MnFePt3Ni3 in Pmm2 was studied in DFT (PBEsol), where its density equals 14.23 g/cm3, its avg. NN distance rNN equals 2.574 Å, its cell parameter a equals 3.736 Å, its b-axis lattice constant equals 3.754 Å, its c equals 7.255 Å and its average nearest-neighbor distance at the 12-coordinate Pt site equals 2.628 Å.
AuBiAsI in R3m was studied in PBE+D3(BJ), where its density equals 7.528 g/cm3, its avg. NN distance rNN equals 2.613 Å, its cell parameter a equals 4.145 Å, its c equals 27.03 Å and its average nearest-neighbor distance at the 3-coordinate I site equals 2.849 Å.
Within r2SCAN meta-GGA, GeSi2O6 in C222 is found to have a volume per atom of 15 Å³ per atom.
Within rigid-ion Morse (force field), Ba2TiSnO6 in P4/mmm (-1.2% [001] uniaxial strain) is found to have a volume per atom of 13 Å³ per atom.
Within rev-vdW-DF2, GeReSe4 in P3m1 (under 1.5 GPa) is found to have a net magnetic moment μ of 0.1 μB/atom.
YSc2N3 in P2/m was studied in r2SCAN meta-GGA, where its directionally averaged hole effective mass (harmonic mean) equals 0.353 m₀.
Within PET-MAD-S 1.6 (machine-learned potential), InBAsSb in R3m is found to have an elastic modulus C44 of 37.67 GPa, a polycrystalline Poisson's ratio ν (Hill average) of 0.239, a Vickers hardness (empirical model) of 6.315 GPa, a longitudinal sound velocity vl (polycrystalline) of 4.577 km s⁻¹, a polycrystalline shear wave velocity of 2.681 km s⁻¹ and a ΘD (elastic) of 311.2 K.
Within DFT (PBEsol), GaAl3O6 in R3 (+1% uniaxial strain along [11-20]) is found to have an energy relative to the unstrained structure of 0.929 meV/atom and a σ (uniaxial, tension positive) of 3.633 GPa.
Within DFT (PBE), a 2D form of MnBiSbTe4 is found to have a calculated band-gap energy of 0.5 eV.
Within DFT-LDA, magnesium peroxide in Pa-3 is found to have a lowest Γ-point phonon frequency excluding acoustic modes (imaginary reported as negative) of 219.6 cm^-1, an average ε∞ of 3.012, a static refractive index n(0) averaged over directions of 1.736 and a double refraction (ne − no) of 0.000.
Within DFT (PBE), SrHfAg2Sb4 in P4mm (under 2 GPa) is found to have a DOS near EF (about ±0.2 eV) of 0.400 states/eV per atom.
Within SevenNet-0 (machine-learned potential), ordered Ga0.5Al0.5Sb in R3m is found to have a volume per atom of 30 Å³ per atom.